ScNbP2 [R-3m]; r2SCAN meta-GGA; density of states within about 0.2 eV of the Fermi level 0.370 states/eV per atom; mean Fermi velocity 4.938 10⁵ m/s